Computed values

Sc3RuAu2 (P4/mmm) by r2SCAN (remark: metallic, and in good metals electrons carry most of the heat) -> bulk over shear modulus 2.78, longitudinal sound speed 4.44 km/s, transverse sound speed 2.19 km/s, mean sound speed 2.46 km/s, Debye temperature 278 K, minimum lattice thermal conductivity 0.71 W/(m K)
CaNbO3 (P-1) by r2SCAN -> bulk over shear modulus 2.30, longitudinal sound speed 6.90 km/s, transverse sound speed 3.62 km/s, mean sound speed 4.05 km/s, Debye temperature 512 K, minimum lattice thermal conductivity 1.4 W/(m K)
Fe2Ni3Zn (P4/mmm) by r2SCAN (remark: metallic, and in good metals electrons carry most of the heat) -> bulk over shear modulus 2.26, longitudinal sound speed 5.82 km/s, transverse sound speed 3.07 km/s, mean sound speed 3.44 km/s, Debye temperature 456 K, minimum lattice thermal conductivity 1.3 W/(m K)
LaRhIrGa2 (P4/nmm) by r2SCAN (remark: metallic, and in good metals electrons carry most of the heat) -> bulk over shear modulus 3.99, longitudinal sound speed 4.25 km/s, transverse sound speed 1.84 km/s, mean sound speed 2.08 km/s, Debye temperature 232 K, minimum lattice thermal conductivity 0.62 W/(m K)
MgNi6As3P (P-6m2) by r2SCAN (remark: metallic, and in good metals electrons carry most of the heat) -> bulk over shear modulus 3.68, longitudinal sound speed 5.43 km/s, transverse sound speed 2.42 km/s, mean sound speed 2.73 km/s, Debye temperature 347 K, minimum lattice thermal conductivity 1.0 W/(m K)
Sc5ZrZn6 (Cmmm) by r2SCAN (remark: metallic, and in good metals electrons carry most of the heat) -> bulk over shear modulus 1.87, longitudinal sound speed 5.28 km/s, transverse sound speed 2.95 km/s, mean sound speed 3.29 km/s, Debye temperature 370 K, minimum lattice thermal conductivity 0.89 W/(m K)
Sc4Ir3Ag (P4/mmm) by r2SCAN (remark: metallic, and in good metals electrons carry most of the heat) -> bulk over shear modulus 2.10, longitudinal sound speed 4.69 km/s, transverse sound speed 2.53 km/s, mean sound speed 2.83 km/s, Debye temperature 325 K, minimum lattice thermal conductivity 0.81 W/(m K)
ScZr9Al2 (P4/mmm) by r2SCAN (remark: metallic, and in good metals electrons carry most of the heat) -> bulk over shear modulus 1.98, longitudinal sound speed 5.19 km/s, transverse sound speed 2.85 km/s, mean sound speed 3.18 km/s, Debye temperature 338 K, minimum lattice thermal conductivity 0.78 W/(m K)
Ba3Sr3Ag4 (Amm2) by r2SCAN (remark: metallic, and in good metals electrons carry most of the heat) -> bulk over shear modulus 2.11, longitudinal sound speed 2.69 km/s, transverse sound speed 1.45 km/s, mean sound speed 1.62 km/s, Debye temperature 144 K, minimum lattice thermal conductivity 0.28 W/(m K)
Cr2Ni9Sn (P4/mmm) by r2SCAN (remark: metallic, and in good metals electrons carry most of the heat) -> bulk over shear modulus 2.21, longitudinal sound speed 5.81 km/s, transverse sound speed 3.09 km/s, mean sound speed 3.45 km/s, Debye temperature 455 K, minimum lattice thermal conductivity 1.3 W/(m K)
Zr2ZnSi2 (C2/m) by r2SCAN (remark: metallic, and in good metals electrons carry most of the heat) -> bulk over shear modulus 1.58, longitudinal sound speed 6.55 km/s, transverse sound speed 3.84 km/s, mean sound speed 4.26 km/s, Debye temperature 494 K, minimum lattice thermal conductivity 1.2 W/(m K)
CoNi2Rh (Ama2) by r2SCAN (remark: metallic, and in good metals electrons carry most of the heat) -> bulk over shear modulus 2.70, longitudinal sound speed 5.83 km/s, transverse sound speed 2.90 km/s, mean sound speed 3.26 km/s, Debye temperature 429 K, minimum lattice thermal conductivity 1.3 W/(m K)
CuInTiSe3 (Cmcm) by r2SCAN -> bulk over shear modulus 1.69, longitudinal sound speed 3.42 km/s, transverse sound speed 1.97 km/s, mean sound speed 2.18 km/s, Debye temperature 233 K, minimum lattice thermal conductivity 0.53 W/(m K)
Sc2VC3 (Pbam) by r2SCAN (remark: metallic, and in good metals electrons carry most of the heat) -> bulk over shear modulus 1.49, longitudinal sound speed 9.13 km/s, transverse sound speed 5.43 km/s, mean sound speed 6.02 km/s, Debye temperature 796 K, minimum lattice thermal conductivity 2.2 W/(m K)
LaFeBC (P4/nmm) by r2SCAN (remark: metallic, and in good metals electrons carry most of the heat) -> bulk over shear modulus 1.90, longitudinal sound speed 5.68 km/s, transverse sound speed 3.16 km/s, mean sound speed 3.51 km/s, Debye temperature 428 K, minimum lattice thermal conductivity 1.1 W/(m K)
K2Fe(SO4)2·2H2O (P-1) by r2SCAN+U -> bulk over shear modulus 2.04, longitudinal sound speed 4.69 km/s, transverse sound speed 2.55 km/s, mean sound speed 2.85 km/s, Debye temperature 373 K, minimum lattice thermal conductivity 1.1 W/(m K)
Sr6Sb2ON (Fm-3m) by r2SCAN+rVV10 (remark: metallic, and in good metals electrons carry most of the heat) -> bulk over shear modulus 1.41, longitudinal sound speed 4.53 km/s, transverse sound speed 2.74 km/s, mean sound speed 3.02 km/s, Debye temperature 301 K, minimum lattice thermal conductivity 0.62 W/(m K)
Ba2CaSnSe4 (P2/m) by r2SCAN+rVV10 -> bulk over shear modulus 1.82, longitudinal sound speed 4.02 km/s, transverse sound speed 2.26 km/s, mean sound speed 2.52 km/s, Debye temperature 238 K, minimum lattice thermal conductivity 0.48 W/(m K)
ScZr3Zn8 (R3m) by r2SCAN (remark: metallic, and in good metals electrons carry most of the heat) -> bulk over shear modulus 1.57, longitudinal sound speed 5.31 km/s, transverse sound speed 3.12 km/s, mean sound speed 3.46 km/s, Debye temperature 404 K, minimum lattice thermal conductivity 0.99 W/(m K)
SrCuAlSe3 (P21/m) by r2SCAN -> bulk over shear modulus 1.76, longitudinal sound speed 4.34 km/s, transverse sound speed 2.47 km/s, mean sound speed 2.74 km/s, Debye temperature 290 K, minimum lattice thermal conductivity 0.65 W/(m K)
BaZnAs2O7 (P21/c) by r2SCAN -> bulk over shear modulus 1.94, longitudinal sound speed 4.55 km/s, transverse sound speed 2.51 km/s, mean sound speed 2.80 km/s, Debye temperature 340 K, minimum lattice thermal conductivity 0.89 W/(m K)
Fe3TiSn2(PO4)6 (R3) by r2SCAN+U -> bulk over shear modulus 1.39, longitudinal sound speed 5.78 km/s, transverse sound speed 3.50 km/s, mean sound speed 3.87 km/s, Debye temperature 492 K, minimum lattice thermal conductivity 1.3 W/(m K)
BaCu2Si3 (Cmcm) by r2SCAN (remark: metallic, and in good metals electrons carry most of the heat) -> bulk over shear modulus 1.65, longitudinal sound speed 5.36 km/s, transverse sound speed 3.11 km/s, mean sound speed 3.45 km/s, Debye temperature 385 K, minimum lattice thermal conductivity 0.90 W/(m K)
SrAuGa (Imm2) by r2SCAN (remark: metallic, and in good metals electrons carry most of the heat) -> bulk over shear modulus 2.28, longitudinal sound speed 3.19 km/s, transverse sound speed 1.68 km/s, mean sound speed 1.88 km/s, Debye temperature 194 K, minimum lattice thermal conductivity 0.44 W/(m K)